When the band of the bend of OH bonded to Si (mixed with the Si-O stretch of OH bonded to Si; motion of the slab's own bonds; the lower in wavenumber of 2 such; 4 modes per cell) at the reacting site after the step O-MoOCl3* + H2O → O-MoOCl2(OH)* + HCl (earlier: MoOCl4 binds at O-H and loses Cl as HCl) on α-cristobalite SiO2(101) with 4.9 single silanols per nm² (1.6 nm² cell) is calculated with rev-vdW-DF2 (remark: not checked against measurements; the product may have lower forms), the infrared intensity (per cell, field normal to the surface) is 340 km/mol.